Simulation summary

Calculations on tetragonal Cs5PTe (P4/mmm) with r²SCAN+rVV10 yield a principal component of the electric field gradient at the phosphorus site of 0.53 ×10²¹ V/m², an EFG asymmetry parameter η at the P site of 0.00, a principal component of the electric field gradient at the tellurium site of -1.31 ×10²¹ V/m² and an EFG asymmetry parameter η at the Te site of 0.00.